r2SCAN predicts that the point defect Zn_Cd in tetragonal ordered Cd0.5Hg0.5S (I-42d) (1 in 8) has a substitution energy of -0.3 eV.

PBEsol gives the (0001) surface of IrAl3 (P63/mmc) (15.5 Å film) a near-Fermi-level density of states (DOS, window half-width ≈ 0.2 eV) of 0.495 states/eV per atom.

r2SCAN predicts that the point defect S_Te (next to 3 La, 1 Sc and 2 Y) in triclinic ScY2La3Te6 (P-1) (1 in 18) has a unit-cell edge length a of 4.397 Å, a lattice parameter b of 8.891 Å, a cell length c of 9.935 Å, an average of the 6 shortest interatomic distances from the doping site of 2.795 Å and a per-atom volume change ΔV/V_0 of -1.311 %.

LDA gives the point defect Sn_As in monoclinic strontium arsenide (C2/m) (1 in 14) a total spin magnetic moment of the cell of 1.059 μB and a maximum local spin moment of 0.385 μB.

SCAN predicts that triclinic Au4SiGeO6 (P1) (remark: doubtful) has a directional harmonic mean hole mass ⟨1/m_h*⟩⁻¹ of 1.157 m_e.

r2SCAN predicts that FeCo2Pt (I-4m2) has a cell volume per atom of 12 Å^3/atom.

r2SCAN gives tetragonal CuNpPO (P4/nmm) a near-Fermi-level density of states (DOS, window half-width ≈ 0.4 eV) of 0.493 states/eV per atom, a spin polarisation near the Fermi level of 87.78 % and a maximum local spin moment of 3.165 μB.

HSEsol predicts that monoclinic Sn3Ba4TeS12 (Pm) has a threshold energy for strong absorption (10 per micrometer) of 2.352 eV, a n at 193 nm of 2.297 and a 193 nm extinction coefficient of 2.424.

HISS predicts that the hexagonal MnSr3N3(0001) surface (P63/m) (7.8 Å film) has a maximum local spin moment of 1.900 μB.

sX-LDA predicts that the hexagonal Ca3STe2(10-10) surface (P63/mmc) (3.7 Å film) has a calculated VBM–CBM gap of 1.0 eV.

LDA gives the tetragonal ordered Ta0.875Nb0.125(100) surface (I4/mmm) (9.3 Å film) a WF of 4.5 eV.

HSE06 gives a neutral Sr vacancy in SrRuFeGe2 (I-4m2) (25-atom cell, from the pure elements) (remark: doubtful: it includes the strain energy of another functional's geometry) an E_form of 3.2 eV.

GFN1-xTB (tight binding) predicts that monoclinic Al2Ga4As3P3 (C2) has a B_0 of 59 GPa.

HSE06 predicts that the point defect Sc_Sn in ilmenite-type calcium tin oxide (1 in 8) (remark: doubtful: it includes the strain energy of another functional's geometry) has a substitution energy of -1.9 eV.

PBEsol predicts that the point defect Pt_Ir (site 1 of 2) in tetragonal Al2NiIr2MnTi2 (P-4m2) (1 in 8) has a near-Fermi-level density of states (DOS, window half-width ≈ 0.4 eV) of 0.445 states/eV per atom.

v2-sregTM predicts that the (100) surface of BaPtIn3 (I4mm) (7.1 Å film) has a WF of 3.6 eV.

PBEsol gives tetragonal ordered Ta2.5Nb0.5In (I4/mmm) an isotropic aggregate V_P of 4.423 km/s, a v_t (polycrystal) of 2.376 km/s and a Debye temperature from elastic constants of 299.4 K.

MS1 gives ZnSiSb2 (I-42d) a directional harmonic mean hole mass ⟨1/m_h*⟩⁻¹ of 0.126 m_e.

PET-MAD-S 1.6 (machine-learned potential) predicts that the tetragonal GaZn2Au(110) surface (P4/mmm) (12.3 Å film) has a surface energy per unit area of 0.5 J m-2.

vdW-DF3-opt1 predicts that tetragonal CuRh4Sr2Sb3 (P-4m2) has a near-Fermi-level density of states (DOS, window half-width ≈ 0.4 eV) of 0.660 states/eV per atom.

r2SCAN predicts that the cubic GaRhFeZr(110) surface (F-43m) (6.5 Å film) has a surface energy per unit area of 1.7 J m-2.

MACE-MPA-0 (machine-learned potential) gives the (001) surface of MnGaGe (I4/mmm) (11.5 Å film) a surface energy per unit area of 1.0 J m-2.

r2SCAN predicts that hexagonal InAuHf (P-6m2) has a calculated VBM–CBM gap of 0.0 eV.

MVS predicts that Sn substituting for Cu in CuSiO3 (P21/m) (1 in 6) (remark: not the ground state) has a total spin magnetic moment of the cell of 2.999 μB and a maximum local spin moment of 0.502 μB.